First-principles data

The reaction O-H* + AlEt3 → O-AlEt2* + C2H6 (first ligand exchange) on OH-terminated α-Al₂O₃(0001) with a bridging-OH coverage of 15.3 per nm² (1.37 nm² supercell) was studied in transition-state theory on rev-vdW-DF2//r2SCAN+rVV10 (remark: r2SCAN+rVV10 missed its lab check on barriers; a higher saddle may lie on the way), where its log10 of the rate constant in s⁻¹ from the adsorbed state at 100 °C equals 5.4, its log10 of the rate constant in s⁻¹ from the adsorbed state at 200 °C equals 6.9, its log10 of the rate constant in s⁻¹ from the adsorbed state at 300 °C equals 7.9 and its log10 of the rate constant in s⁻¹ from the adsorbed state at 400 °C equals 8.6.

The reaction Cl* + H* → HCl(g) (recombinative desorption; both atoms leave one Ge atom) with both atoms from the first of two neighbouring top atoms that aren't dimerised (GeH-Cl and GeH-H) on otherwise H-passivated Ge(001)-2×1 surface (2.56 nm² supercell) was studied in transition-state theory on RPBE//r2SCAN+rVV10 (remark: r2SCAN+rVV10 missed its lab check on barriers), where its common logarithm of the reaction rate constant over the barrier (s⁻¹) at T = 300 °C equals 0.1, its common logarithm of the reaction rate constant over the barrier (s⁻¹) at T = 400 °C equals 2.2 and its common logarithm of the reaction rate constant over the barrier (s⁻¹) at T = 500 °C equals 3.7.

Within transition-state theory on rev-vdW-DF2//r2SCAN+rVV10, the reaction Ge2H6(g) → GeH3* + GeH3* (dissociative adsorption) at two bonded surface atoms (bare Si and bare Si) on otherwise H-passivated Si(110) surface (1.25 nm² supercell) (remark: r2SCAN+rVV10 missed its lab check on barriers) is found to have a log10 of the rate constant in s⁻¹ from the adsorbed state at 800 °C of 11.1 and a log10 of the rate constant in s⁻¹ from the adsorbed state at 1000 °C of 11.4.

Within transition-state theory on r2SCAN+rVV10, the reaction Si-H* + Zr(NMe2)4 → Si-Zr(NMe2)3* + HNMe2 (ligand exchange on a hydrogen-ended surface) on Si₀.₅Ge₀.₅(100)(2×1)-H with all dimer atoms singly H-terminated (1.22 nm² supercell) (remark: not checked against measurements; a lower path may exist; one random arrangement of the alloy) is found to have a log10 of the rate constant in s⁻¹ from the adsorbed state at 100 °C of 6.6, a log10 of the rate constant in s⁻¹ from the adsorbed state at 200 °C of 7.9, a log10 of the rate constant in s⁻¹ from the adsorbed state at 300 °C of 8.8 and a log10 of the rate constant in s⁻¹ from the adsorbed state at 400 °C of 9.4.